First-principles data

Crystal & Case & Method & Remark & C_Q (e²qQ/h) of ¹¹⁵In [MHz] \\
\hline
amorphous InGaZnO4 of low density (5.53 g/cm³) & In atom (bonded to 5 O; 3.06 Å from the defect) at interstitial H (charge +1; as a hydroxyl; nearest metals In at 2.6 Å, Zn at 2.7 Å, In at 2.8 Å, Ga at 3.0 Å and In at 3.1 Å) & HSE06 on r2SCAN geometries & such values missed their lab check, which had only other elements; a learned potential made the glass & -245 \\